We ran ωB97M-V/SMD//B3LYP-D4 on the aqueous oxidation of the Ge-Ge bond of GeF3-GeH3 (a cluster model of germanium) by H2O2 (3 further explicit waters, etchant at 1 mol/L, multistep oxidation) (remark: this method missed its lab check) and found that its electronic energy of the product complex relative to the isolated reactants is -434.7 kJ/mol.
We ran ωB97M-V/SMD//B3LYP-D4 on the aqueous cleavage of the Ge-Ge bond of Ge(GeH3)(OH)2-GeH3 (a cluster model of germanium) by water (helped by F⁻) (adduct-free direct pathway, 1 M etchant, 3 added explicit waters) (remark: this method missed its lab check) and found that its electronic energy of the product complex relative to the isolated reactants is -55.2 kJ/mol.
We ran ωB97M-V/SMD//B3LYP-D4 on the HOCl-induced oxidation in water of the Ge–Si linkage in a Ge(SiH3)(OH)2–SiH3 cluster representing SiGe (3 additional explicit water molecules, 1 M etchant, stepwise oxidation) (remark: this method missed its lab check) and found that its electronic energy of the product complex relative to the isolated reactants is -450.1 kJ/mol.
When the wet-etch step in which aqueous OH⁻ breaks the Si-H bond of SiGe (modeled as the cluster SiH(GeH3)2-H) (3 additional explicit water molecules, 1 M etchant, associative mechanism) is calculated with ωB97M-V/SMD//B3LYP-D4 (remark: this method missed its lab check), the electronic energy of the product complex relative to the isolated reactants is -91.9 kJ/mol.
We ran ωB97M-V/SMD//B3LYP-D4 on the aqueous Ge(OH)3-H + OH⁻ reaction (Ge-H bond broken) (3 additional explicit water molecules, 1 M etchant, associative mechanism) (remark: this method missed its lab check) and found that its electronic energy of the product complex relative to the isolated reactants is -62.7 kJ/mol.
We ran ωB97M-V/SMD//B3LYP-D4 on H3PO4 attack on a Ga(OH)2(H2O)-AsH2 cluster representing GaAs with Ga–As bond rupture in aqueous medium (4 extra explicit H2O, [etchant] = 1 M, incoming ligand coordinates to the metal first) (remark: this method missed its lab check; includes the metal's uptake of water; the metal may hold too few waters) and found that its electronic energy of the product complex relative to the isolated reactants is -78.4 kJ/mol.
When the aqueous Si(OH)F2-F + H2O reaction (Si-F cleavage) (neat H₂O, associative path, 3 added explicit H₂O) is calculated with ωB97M-V/SMD//B3LYP-D4 (remark: this method missed its lab check), the electronic energy of the product complex relative to the isolated reactants is -28.4 kJ/mol.
We ran ωB97M-V/SMD//B3LYP-D4 on the wet-etch step in which aqueous HF2⁻ breaks the Sc-O bond of the Sc2O3 cluster model Sc(OH)F(H2O)-OSc(OH)2(H2O) (3 extra explicit H2O, [etchant] = 1 M, incoming ligand coordinates to the metal first) (remark: this method missed its lab check; includes the metal's uptake of water; the metal may hold too few waters; forms with a further bridge, which can be much lower, were left out) and found that its electronic energy of the product complex relative to the isolated reactants is -206.9 kJ/mol.